Simulation summary

- Ti$_2$CrSe$_4$ in C2/m, monoclinic: Meep, on r2SCAN extinction ratio of the wire-grid polariser at a wavelength of 365 nm 20.0 dB, wire-grid polarizer transmittance at 365 nm 69 %
- TbCu2In in Fm-3m, (110) surface: r2SCAN+rVV10 γ$_{surf}$ 1.58 J/m^2
- HgLa$_3$O$_2$ in Immm, orthorhombic: r2SCAN resistivity ρ at 300 K 54.8 micro-ohm cm
- Sn$_7$Zr$_3$O$_{20}$ in Cmmm, orthorhombic: r2SCAN (remark: without LO-TO splitting) ω$_{max}$(Γ) 764 cm⁻¹
- Ni$_3$Ca in R$\bar{3}$m, rhombohedral: r2SCAN (remark: the magnetic order is undecided) magnetic moment per atom 0.26 Bohr magnetons per atom
- Ta$_3$YO$_9$ in P2$_1$/m, monoclinic: G0W0 with spin-orbit coupling computed band gap E$_g$ 4.34 eV
- MoDyB$_4$ in Pbam, orthorhombic: r2SCAN rigidity modulus 202 GPa, Young's modulus (Y) 466 GPa
- CuNa$_2$As in Cmcm, orthorhombic: strained cells' stresses (r2SCAN+rVV10) longitudinal elastic modulus (AMSET input) 65 GPa
- MgB in R$\bar{3}$m, rhombohedral: r2SCAN+rVV10 rigidity modulus 66 GPa, Young's modulus (Y) 160 GPa
- CdSO4 in Cmcm: HSE06 computed band gap E$_g$ 4.99 eV
- Zn2ScSbO6 in R3, (11-20) surface: r2SCAN γ$_{surf}$ 1.52 J/m^2
- SbTeS in C2/m, monoclinic: r2SCAN+rVV10 theoretical density 5.43 g/cm3, signed distance to the hull of all other phases (positive above) 45 meV atom⁻¹, cohesive energy per atom 2.96 eV per atom
- Y5BSe4 in I4/m: r2SCAN computed band gap E$_g$ 0.00 eV
- SnZnN$_2$ in P3m1, trigonal: r2SCAN K$_0$ 178 GPa
- Ge$_2$S$_3$ in Pnma, orthorhombic: full matrix elements in PBEsol, on HSE06's bands μ$_p$ (full-matrix-element calculation) 39 cm² V⁻¹ s⁻¹
- (01$\bar{1}$2)-oriented WZrLi$_2$O$_6$ surface in R3, rhombohedral: PBEsol γ$_{surf}$ 0.92 J/m^2